{"formula": "CoCdLiF6", "sg": "P-31c, No. 163", "case": "no spin", "xc": "DFT (PBE)", "remark": "doubtful", "theoretical minimum vertical band gap [eV]": 1.162}
{"formula": "SiC", "sg": "P3m1, No. 156", "case": "+1.5% biaxial strain in the (0001) plane, other dimensions held", "xc": "TASK", "theoretical minimum vertical band gap [eV]": 3.658, "experimental value": "unstrained SiC (3C, F-43m): smallest direct gap = 6.0 eV (298 K)"}
{"formula": "GaInY2O6", "sg": "P-6m2, No. 187", "case": "-1% biaxial strain in the (0001) plane", "xc": "PBE0@PBE", "theoretical minimum vertical band gap [eV]": 4.942}
{"formula": "BiSbS3", "case": "nanosheet", "xc": "DFT (PBEsol)", "theoretical minimum vertical band gap [eV]": 1.204}